Q: What does a collision-limit estimate on ωB97M-V//PBE0-D3(BJ) give for the gas-phase reaction Hf(NMe2)3(NSi2H6) → Hf(NMe2)3 + NSi2H6 (NSi2H6: disilylamido) (remark: not checked against measurements)?
A: The log10 of an upper bound on the high-pressure rate constant in s⁻¹ at 200 °C is -35.0, the log10 of an upper bound on the high-pressure rate constant in s⁻¹ at 300 °C is -25.4 and the log10 of an upper bound on the high-pressure rate constant in s⁻¹ at 400 °C is -18.8.

Q: What does a collision-limit estimate on ωB97M-V//PBE0-D3(BJ) give for the gas-phase reaction ZnMe(NSi2H6) → ZnMe + NSi2H6 (NSi2H6: disilylamido) (remark: not checked against measurements)?
A: The log10 of an upper bound on the high-pressure rate constant in s⁻¹ at 200 °C is -25.2, the log10 of an upper bound on the high-pressure rate constant in s⁻¹ at 300 °C is -17.5 and the log10 of an upper bound on the high-pressure rate constant in s⁻¹ at 400 °C is -12.2.

Q: What does a collision-limit estimate on CCSD(T)//PBE0-D3(BJ) give for the gas-phase reaction Al(nBu)Cl2 → AlCl2 + nBu (remark: not checked against measurements)?
A: The log10 of an upper bound on the high-pressure rate constant in s⁻¹ at 200 °C is -16.9, the log10 of an upper bound on the high-pressure rate constant in s⁻¹ at 300 °C is -10.4 and the log10 of an upper bound on the high-pressure rate constant in s⁻¹ at 400 °C is -5.9.

Task: estimate the a collision-limit estimate on ωB97M(2)//PBE0-D3(BJ) result for the gas-phase reaction Ir(Me-amd)(cod) → Ir(Me-amd) + cod (Me-amd: N,N'-dimethylacetamidinato, cod: 1,5-cyclooctadiene) (remark: not checked against measurements).
Answer: log10 of an upper bound on the high-pressure rate constant in s⁻¹ at 200 °C -34.9, log10 of an upper bound on the high-pressure rate constant in s⁻¹ at 300 °C -25.2 and log10 of an upper bound on the high-pressure rate constant in s⁻¹ at 400 °C -18.3

Task: estimate the a collision-limit estimate on PBE0-D3(BJ) result for the gas-phase reaction BMe2(CH2Ph) → BMe2 + CH2Ph (remark: not checked against measurements).
Answer: log10 of an upper bound on the high-pressure rate constant in s⁻¹ at 200 °C -20.7, log10 of an upper bound on the high-pressure rate constant in s⁻¹ at 300 °C -13.6 and log10 of an upper bound on the high-pressure rate constant in s⁻¹ at 400 °C -8.6

Q: What does a collision-limit estimate on ωB97M(2)//PBE0-D3(BJ) give for the gas-phase reaction V(NtBu)(OEt)3 → V(NtBu)(OEt)2 + OEt (remark: not checked against measurements)?
A: The log10 of an upper bound on the high-pressure rate constant in s⁻¹ at 200 °C is -20.6, the log10 of an upper bound on the high-pressure rate constant in s⁻¹ at 300 °C is -13.2 and the log10 of an upper bound on the high-pressure rate constant in s⁻¹ at 400 °C is -8.0.

Q: What does a collision-limit estimate on PBE0-D3(BJ) give for the gas-phase reaction Rh(acac)(cod) → Rh(acac) + cod (acac: acetylacetonato, cod: 1,5-cyclooctadiene) (remark: not checked against measurements; a ground state's spin is unsure)?
A: The log10 of an upper bound on the high-pressure rate constant in s⁻¹ at 200 °C is -19.9, the log10 of an upper bound on the high-pressure rate constant in s⁻¹ at 300 °C is -12.8 and the log10 of an upper bound on the high-pressure rate constant in s⁻¹ at 400 °C is -7.8.

Task: estimate the a collision-limit estimate on ωB97M-V//PBE0-D3(BJ) result for the gas-phase reaction SnH3(OEt) → SnH3 + OEt (remark: not checked against measurements).
Answer: log10 of an upper bound on the high-pressure rate constant in s⁻¹ at 200 °C -16.0, log10 of an upper bound on the high-pressure rate constant in s⁻¹ at 300 °C -9.9 and log10 of an upper bound on the high-pressure rate constant in s⁻¹ at 400 °C -5.6

Q: What does a collision-limit estimate on ωB97M(2)//PBE0-D3(BJ) give for the gas-phase reaction GaF3(SMe2) → GaF3 + Me2S (remark: not checked against measurements)?
A: The log10 of an upper bound on the high-pressure rate constant in s⁻¹ at 200 °C is 3.5, the log10 of an upper bound on the high-pressure rate constant in s⁻¹ at 300 °C is 6.0 and the log10 of an upper bound on the high-pressure rate constant in s⁻¹ at 400 °C is 7.7.

Q: What does a collision-limit estimate on PBE0-D3(BJ) give for the gas-phase reaction TaCl5(AsH3) → TaCl5 + AsH3 (remark: not checked against measurements; at the collision or kT/h limit)?
A: The log10 of an upper bound on the high-pressure rate constant in s⁻¹ at 300 °C is 13.1.

Q: What does a collision-limit estimate on ωB97M(2)//PBE0-D3(BJ) give for the gas-phase reaction Hf(CH2Ph)(NMe2)3 → Hf(NMe2)3 + CH2Ph (remark: not checked against measurements)?
A: The log10 of an upper bound on the high-pressure rate constant in s⁻¹ at 200 °C is -14.3, the log10 of an upper bound on the high-pressure rate constant in s⁻¹ at 300 °C is -8.2 and the log10 of an upper bound on the high-pressure rate constant in s⁻¹ at 400 °C is -4.0.

Task: estimate the a collision-limit estimate on PBE0-D3(BJ) result for the gas-phase reaction SiCpF3 → SiCpF2 + F (remark: not checked against measurements).
Answer: log10 of an upper bound on the high-pressure rate constant in s⁻¹ at 200 °C -53.8, log10 of an upper bound on the high-pressure rate constant in s⁻¹ at 300 °C -41.3 and log10 of an upper bound on the high-pressure rate constant in s⁻¹ at 400 °C -32.6

Q: What does a collision-limit estimate on ωB97M(2)//PBE0-D3(BJ) give for the gas-phase reaction [ZnClI]2 → 2 ZnClI (remark: not checked against measurements)?
A: The log10 of an upper bound on the high-pressure rate constant in s⁻¹ at 200 °C is 7.4, the log10 of an upper bound on the high-pressure rate constant in s⁻¹ at 300 °C is 9.1 and the log10 of an upper bound on the high-pressure rate constant in s⁻¹ at 400 °C is 10.4.

Q: What does a collision-limit estimate on ωB97M-V//PBE0-D3(BJ) give for the gas-phase reaction NbMe5 → NbMe4 + Me (remark: not checked against measurements)?
A: The log10 of an upper bound on the high-pressure rate constant in s⁻¹ at 200 °C is -1.8, the log10 of an upper bound on the high-pressure rate constant in s⁻¹ at 300 °C is 1.8 and the log10 of an upper bound on the high-pressure rate constant in s⁻¹ at 400 °C is 4.3.

Q: What does a collision-limit estimate on ωB97M(2)//PBE0-D3(BJ) give for the gas-phase reaction [GaMe2(SMe)]2 → 2 GaMe2(SMe) (remark: not checked against measurements)?
A: The log10 of an upper bound on the high-pressure rate constant in s⁻¹ at 200 °C is 4.6, the log10 of an upper bound on the high-pressure rate constant in s⁻¹ at 300 °C is 7.2 and the log10 of an upper bound on the high-pressure rate constant in s⁻¹ at 400 °C is 9.0.

Q: What does a collision-limit estimate on PBE0-D3(BJ) give for the gas-phase reaction AsMe2 → AsMe + Me (remark: not checked against measurements)?
A: The log10 of an upper bound on the high-pressure rate constant in s⁻¹ at 200 °C is -10.1, the log10 of an upper bound on the high-pressure rate constant in s⁻¹ at 300 °C is -5.3 and the log10 of an upper bound on the high-pressure rate constant in s⁻¹ at 400 °C is -2.0.

Task: estimate the a collision-limit estimate on CCSD(T)//PBE0-D3(BJ) result for the gas-phase reaction GeH2(OMe2) → GeH2 + Me2O (remark: not checked against measurements).
Answer: log10 of an upper bound on the high-pressure rate constant in s⁻¹ at 200 °C 9.3, log10 of an upper bound on the high-pressure rate constant in s⁻¹ at 300 °C 10.5 and log10 of an upper bound on the high-pressure rate constant in s⁻¹ at 400 °C 11.4

Task: estimate the a collision-limit estimate on ωB97M-V//PBE0-D3(BJ) result for the gas-phase reaction Zr(NMe2)3(OCH2CF3) → Zr(NMe2)3 + OCH2CF3 (remark: not checked against measurements).
Answer: log10 of an upper bound on the high-pressure rate constant in s⁻¹ at 200 °C -36.0, log10 of an upper bound on the high-pressure rate constant in s⁻¹ at 300 °C -26.2 and log10 of an upper bound on the high-pressure rate constant in s⁻¹ at 400 °C -19.3

Q: What does a collision-limit estimate on r2SCAN-D4//PBE0-D3(BJ) give for the gas-phase reaction Ge(NiPr2)4 → Ge(NiPr2)3 + NiPr2 (remark: not checked against measurements)?
A: The log10 of an upper bound on the high-pressure rate constant in s⁻¹ at 200 °C is 2.2, the log10 of an upper bound on the high-pressure rate constant in s⁻¹ at 300 °C is 5.6 and the log10 of an upper bound on the high-pressure rate constant in s⁻¹ at 400 °C is 7.9.

Q: What does a collision-limit estimate on r2SCAN-D4//PBE0-D3(BJ) give for the gas-phase reaction NbCl5(PH3) → NbCl5 + PH3 (remark: not checked against measurements; at the collision or kT/h limit)?
A: The log10 of an upper bound on the high-pressure rate constant in s⁻¹ at 400 °C is 13.1.

Q: What does a collision-limit estimate on ωB97M-V//PBE0-D3(BJ) give for the gas-phase reaction GeH2(NMe3) → GeH2 + NMe3 (remark: not checked against measurements)?
A: The log10 of an upper bound on the high-pressure rate constant in s⁻¹ at 200 °C is 5.0, the log10 of an upper bound on the high-pressure rate constant in s⁻¹ at 300 °C is 7.1 and the log10 of an upper bound on the high-pressure rate constant in s⁻¹ at 400 °C is 8.6.

Q: What does a collision-limit estimate on ωB97M-V//PBE0-D3(BJ) give for the gas-phase reaction AlH2(SH) → AlH2 + SH (remark: not checked against measurements)?
A: The log10 of an upper bound on the high-pressure rate constant in s⁻¹ at 200 °C is -28.1, the log10 of an upper bound on the high-pressure rate constant in s⁻¹ at 300 °C is -20.2 and the log10 of an upper bound on the high-pressure rate constant in s⁻¹ at 400 °C is -14.7.

Q: What does a collision-limit estimate on r2SCAN-D4//PBE0-D3(BJ) give for the gas-phase reaction BMe2(Me-amd) → BMe(Me-amd) + Me (Me-amd: N,N'-dimethylacetamidinato) (remark: not checked against measurements)?
A: The log10 of an upper bound on the high-pressure rate constant in s⁻¹ at 200 °C is -15.3, the log10 of an upper bound on the high-pressure rate constant in s⁻¹ at 300 °C is -9.4 and the log10 of an upper bound on the high-pressure rate constant in s⁻¹ at 400 °C is -5.2.

Q: What does a collision-limit estimate on r2SCAN-D4//PBE0-D3(BJ) give for the gas-phase reaction MoF5(OMe) → MoF5 + OMe (remark: not checked against measurements)?
A: The log10 of an upper bound on the high-pressure rate constant in s⁻¹ at 200 °C is -12.4, the log10 of an upper bound on the high-pressure rate constant in s⁻¹ at 300 °C is -6.9 and the log10 of an upper bound on the high-pressure rate constant in s⁻¹ at 400 °C is -3.0.

Q: What does a collision-limit estimate on ωB97M(2)//PBE0-D3(BJ) give for the gas-phase reaction Zn(vinyl)2 → Zn(vinyl) + vinyl (remark: not checked against measurements)?
A: The log10 of an upper bound on the high-pressure rate constant in s⁻¹ at 200 °C is -19.7, the log10 of an upper bound on the high-pressure rate constant in s⁻¹ at 300 °C is -12.9 and the log10 of an upper bound on the high-pressure rate constant in s⁻¹ at 400 °C is -8.2.

Task: estimate the a collision-limit estimate on ωB97M(2)//PBE0-D3(BJ) result for the gas-phase reaction Hf(SiH3)(NMe2)3 → Hf(SiH3)(NMe2)2 + NMe2 (remark: not checked against measurements).
Answer: log10 of an upper bound on the high-pressure rate constant in s⁻¹ at 200 °C -26.9, log10 of an upper bound on the high-pressure rate constant in s⁻¹ at 300 °C -18.6 and log10 of an upper bound on the high-pressure rate constant in s⁻¹ at 400 °C -12.7

Q: What does a collision-limit estimate on ωB97M(2)//PBE0-D3(BJ) give for the gas-phase reaction Rh(acac)(C4H6) → Rh(acac) + butadiene (C4H6: butadiene, acac: acetylacetonato) (remark: not checked against measurements; a ground state's spin is unsure)?
A: The log10 of an upper bound on the high-pressure rate constant in s⁻¹ at 200 °C is -16.8, the log10 of an upper bound on the high-pressure rate constant in s⁻¹ at 300 °C is -10.4 and the log10 of an upper bound on the high-pressure rate constant in s⁻¹ at 400 °C is -5.9.

Task: estimate the a collision-limit estimate on ωB97M-V//PBE0-D3(BJ) result for the gas-phase reaction AuMe(PF3) → AuMe + PF3 (remark: not checked against measurements).
Answer: log10 of an upper bound on the high-pressure rate constant in s⁻¹ at 200 °C 2.4, log10 of an upper bound on the high-pressure rate constant in s⁻¹ at 300 °C 5.1 and log10 of an upper bound on the high-pressure rate constant in s⁻¹ at 400 °C 7.0

Task: estimate the a collision-limit estimate on r2SCAN-D4//PBE0-D3(BJ) result for the gas-phase reaction V(NtBu)(OMe)3 → V(NtBu)(OMe)2 + OMe (remark: not checked against measurements).
Answer: log10 of an upper bound on the high-pressure rate constant in s⁻¹ at 200 °C -20.5, log10 of an upper bound on the high-pressure rate constant in s⁻¹ at 300 °C -13.6 and log10 of an upper bound on the high-pressure rate constant in s⁻¹ at 400 °C -8.7

Task: estimate the a collision-limit estimate on PBE0-D3(BJ) result for the gas-phase reaction Cr(CO)5(PF3) → Cr(CO)5 + PF3 (remark: not checked against measurements).
Answer: log10 of an upper bound on the high-pressure rate constant in s⁻¹ at 200 °C -0.8, log10 of an upper bound on the high-pressure rate constant in s⁻¹ at 300 °C 2.6 and log10 of an upper bound on the high-pressure rate constant in s⁻¹ at 400 °C 4.9

Task: estimate the a collision-limit estimate on PBE0-D3(BJ) result for the gas-phase reaction ZnH(NEt2) → ZnH + NEt2 (remark: not checked against measurements).
Answer: log10 of an upper bound on the high-pressure rate constant in s⁻¹ at 200 °C -12.9, log10 of an upper bound on the high-pressure rate constant in s⁻¹ at 300 °C -7.5 and log10 of an upper bound on the high-pressure rate constant in s⁻¹ at 400 °C -3.7

Q: What does a collision-limit estimate on CCSD(T)//PBE0-D3(BJ) give for the gas-phase reaction [Ga(NHMe)3]2 → 2 Ga(NHMe)3 (remark: not checked against measurements)?
A: The log10 of an upper bound on the high-pressure rate constant in s⁻¹ at 200 °C is 1.9, the log10 of an upper bound on the high-pressure rate constant in s⁻¹ at 300 °C is 5.1 and the log10 of an upper bound on the high-pressure rate constant in s⁻¹ at 400 °C is 7.3.